Simulation summary

compound & system & functional & remark & result \\
\hline
gaseous WI5⁺ & singlet, cation of: tungsten pentaiodide & ωB97M-V//ωB97X-D3(BJ) & a ground state's spin is unsure; the ion may have a lower form & singlet-to-triplet electronic energy change 0.00 eV \\
InGaZnO$_{4}$ in the amorphous phase & In atom (neighbours O at 2.12, 2.14, 2.21 and 2.31 Å; H at 1.80 Å; nearest metal In at 3.14 Å; 1.8 Å from the defect) at an O vacancy holding one H (charge -1; as H on metal; the missing O was bonded to 2 In and 2 Zn; nearest metals In at 2.0 Å, Zn at 2.0 Å, In at 2.5 Å, Zn at 2.8 Å and Ga at 3.6 Å) & DFT (r2SCAN) & such values missed their lab check, which had only other elements; a learned potential made the glass; it may ionize in a larger cell; metals trap two of the electrons, and in HSE06 such forms are almost never as stable as charge +1 & quadrupole coupling constant C_Q of ¹¹⁵In -301 MHz; electric field gradient asymmetry parameter 0.82 \\